First-principles data

Calculations on Fe3RuGa2 (P1) with PET-OMat-S (machine-learned potential) yield an energy of formation of -0.1 eV/atom.
Calculations on TaTi₅N₆ (C2/m) with HSE06 (remark: doubtful: it includes the strain energy of another functional's geometry) yield an energy of formation of -1.7 eV/atom.
With PET-MAD-S 1.6 (machine-learned potential), we obtain for Ga₃Al₅Cd₆Pt₂Sr₄ (Fmm2) an energy of formation of -0.4 eV/atom.
With rev-vdW-DF2, we obtain for beta-Nb2C (P-31m) (remark: doubtful: it includes the strain energy of another functional's geometry) an energy of formation of -0.6 eV/atom. Measurements on Nb2C (phase not stated) find a formation enthalpy of -45.4 kcal/mol (298 K).